Calculations on Hf on Ga's site in zinc-blende GaAs in F-43m (neutral, 1 unpaired electron) with r²SCAN yield a radial distance R of the 4 nearest As atoms from Hf of 2.57 Å.